Simulation summary

[r2SCAN] SrRh2H7 [Cmmm]: ρλ along the worst axis = 293 ×10⁻¹⁶ Ω m²
[r2SCAN] Sc6GeP2Te3 [C2/m]: ρλ along the worst axis = 49.8 ×10⁻¹⁶ Ω m²
[r2SCAN+U] AgCu7F12 [R-3]: ρλ along the worst axis = 147 ×10⁻¹⁶ Ω m², spin polarization P of the electric current = -100 %
[r2SCAN+rVV10] TaPtTe5 [Cmcm]: ρλ along the worst axis = 295 ×10⁻¹⁶ Ω m²
[r2SCAN] DyRu2Si2 [I4/mmm]: ρλ along the worst axis = 16.2 ×10⁻¹⁶ Ω m²
[r2SCAN+rVV10] Ba2MgAu3Bi4 [P-4m2]: ρλ along the worst axis = 474 ×10⁻¹⁶ Ω m²
[r2SCAN] LaRe2Si2 [Imma]: ρλ along the worst axis = 104 ×10⁻¹⁶ Ω m²
[r2SCAN] Y4RuIr [C2/c]: ρλ along the worst axis = 49.3 ×10⁻¹⁶ Ω m²
[r2SCAN] YNiSiC [P4/nmm]: ρλ along the worst axis = 19.4 ×10⁻¹⁶ Ω m²
[r2SCAN] CaLa4Ru2 [P21/m]: ρλ along the worst axis = 56.7 ×10⁻¹⁶ Ω m², spin polarization P of the electric current = -16 %
[r2SCAN] Nb2IrGa3 [P63/mmc]: ρλ along the worst axis = 28.4 ×10⁻¹⁶ Ω m²
[r2SCAN] Ti2NiRh2 [Cmc21]: ρλ along the worst axis = 34.2 ×10⁻¹⁶ Ω m²
[r2SCAN] La8RuRhPt2 [P2/m]: ρλ along the worst axis = 37.4 ×10⁻¹⁶ Ω m²
[r2SCAN] Sr5Rh2 [C2/c]: ρλ along the worst axis = 67.1 ×10⁻¹⁶ Ω m²
[r2SCAN+rVV10] YCo [R-3m]: ρλ along the worst axis = 114 ×10⁻¹⁶ Ω m²
[r2SCAN] Y2Ru2Sn [C2/c]: ρλ along the worst axis = 65.3 ×10⁻¹⁶ Ω m²
[r2SCAN] BaAlGe3 [Fmm2]: ρλ along the worst axis = 102 ×10⁻¹⁶ Ω m²
[r2SCAN] TaRhPdPt [I-4m2]: ρλ along the worst axis = 12.6 ×10⁻¹⁶ Ω m²
[r2SCAN] ordered ZrAs0.75P0.25 [R-3m]: ρλ along the worst axis = 29.6 ×10⁻¹⁶ Ω m²
[r2SCAN+rVV10] Ca2LaYSe4 [P2/m]: ρλ along the worst axis = 27.7 ×10⁻¹⁶ Ω m²
[r2SCAN] Sr2CaAg2Al7 [R-3m]: ρλ along the worst axis = 22.2 ×10⁻¹⁶ Ω m²
[r2SCAN+rVV10] Cu2SeBr3 [C2/m]: ρλ along the worst axis = 454 ×10⁻¹⁶ Ω m², spin polarization P of the electric current = -30 %
[r2SCAN] YNiIr2Si2 [Imma]: ρλ along the worst axis = 29.9 ×10⁻¹⁶ Ω m²
[r2SCAN] PrMo2Si2C [P4/mmm]: ρλ along the worst axis = 17.5 ×10⁻¹⁶ Ω m²